Simulation summary

Sc2SiSe (I41/amd)
functional: r2SCAN+rVV10
gravimetric O2 uptake in the first step: 2.0 %